Calculated properties

## CsAlAs2S5 (C2221)
r2SCAN+rVV10 results
density: 2.87 g/cm³
energy above competing phases: 29 meV/atom
cohesive energy: 3.65 eV/atom

## Lu2CuTiO6 (No. 26)
r2SCAN+U results
density: 7.64 g/cm³

## NaBH4 (P42/nmc)
r2SCAN results
density: 1.17 g/cm³
cohesive energy: 3.15 eV/atom
experiment: NaBH4 (Fm-3m): density 1.07 g/cm³

## Be3CrN4 (No. 31)
r2SCAN results
density: 3.42 g/cm³
energy above competing phases: 133 meV/atom
cohesive energy: 5.10 eV/atom

## potassium niobate (No. 160)
r2SCAN results
density: 2.15 g/cm³
energy above competing phases: 795 meV/atom
cohesive energy: 5.14 eV/atom
experiment: KNbO3 (perovskite type): density 4.62 g/cm³ (X-ray cell volume)

## yttrium dihydride (No. 64)
PBE results
density: 4.39 g/cm³
energy above competing phases: 157 meV/atom
cohesive energy: 3.46 eV/atom
states at Fermi level: 0.34 per eV per atom
experiment: YH2 (Fm-3m): density 4.3 g/cm³

## MgNi (No. 221)
r2SCAN results
density: 5.02 g/cm³
energy above competing phases: 54 meV/atom
cohesive energy: 3.27 eV/atom
states at Fermi level: 0.31 per eV per atom

## orthorhombic stannous fluoride
vdW-DF-cx results
density: 5.01 g/cm³
experiment: SnF2 (monoclinic, C2/c): density 4.87 g/cm³ (single crystal)

## Li11Pt5 (No. 221)
r2SCAN results
density: 8.24 g/cm³
energy above competing phases: 65 meV/atom
cohesive energy: 3.32 eV/atom
states at Fermi level: 0.24 per eV per atom

## Zn2GeSe4 (I-42m)
r2SCAN+rVV10 results
density: 5.14 g/cm³
energy above competing phases: 4 meV/atom
cohesive energy: 3.20 eV/atom

## potassium tetraiodopalladate (No. 123)
r2SCAN results
density: 3.85 g/cm³
energy above competing phases: 20 meV/atom
cohesive energy: 2.63 eV/atom

## LiEuF3 (No. 167)
r2SCAN results
density: 6.28 g/cm³
energy above competing phases: 27 meV/atom
cohesive energy: 4.97 eV/atom

## TiMn3Pt4 (No. 221)
r2SCAN results
density: 13.85 g/cm³
energy above competing phases: 138 meV/atom
cohesive energy: 5.32 eV/atom
states at Fermi level: 0.44 per eV per atom

## Zr3Rh2IrSn3 (No. 189)
r2SCAN results
density: 9.89 g/cm³
energy above competing phases: 32 meV/atom
cohesive energy: 5.80 eV/atom
states at Fermi level: 0.17 per eV per atom

## CaEuAs2 (No. 194)
r2SCAN results
density: 5.20 g/cm³
energy above competing phases: 32 meV/atom
cohesive energy: 3.79 eV/atom
states at Fermi level: 0.17 per eV per atom

## Cr2Th3P2O4 (No. 139)
r2SCAN results
density: 8.72 g/cm³
energy above competing phases: -25 meV/atom
cohesive energy: 6.64 eV/atom
states at Fermi level: 0.09 per eV per atom

## La2Au3Sn6 (No. 107)
r2SCAN results
density: 9.19 g/cm³
energy above competing phases: 40 meV/atom
cohesive energy: 3.96 eV/atom
states at Fermi level: 0.42 per eV per atom

## RbAu2Br7 (No. 5)
r2SCAN+rVV10 results
density: 4.85 g/cm³
cohesive energy: 2.39 eV/atom

## Na8O(PO4)2 (No. 148)
r2SCAN results
density: 2.42 g/cm³
energy above competing phases: 94 meV/atom
cohesive energy: 4.27 eV/atom

## TiNi4As2 (No. 136)
r2SCAN results
density: 8.12 g/cm³
energy above competing phases: 42 meV/atom
cohesive energy: 4.58 eV/atom
states at Fermi level: 0.70 per eV per atom

## NaCl-type mercury sulfide
r2SCAN+rVV10 results
density: 9.36 g/cm³
energy above competing phases: 142 meV/atom
cohesive energy: 2.01 eV/atom
states at Fermi level: 0.50 per eV per atom
experiment: HgS (cinnabar, P3121): density 8.18 g/cm³ (298 K, approximate); HgS (phase not stated): cohesive energy 95 kcal/mol

## K2MnI6 (P21/c)
r2SCAN+U+rVV10 results
density: 4.40 g/cm³

## hafnon (hafnium silicate)
r2SCAN results
density: 6.97 g/cm³
energy above competing phases: -41 meV/atom
experiment: density 7 g/cm³ (hafnon, zircon type)

## Sr2Au9Cd8 (No. 166)
r2SCAN results
density: 11.73 g/cm³
energy above competing phases: 69 meV/atom
cohesive energy: 2.61 eV/atom
states at Fermi level: 0.39 per eV per atom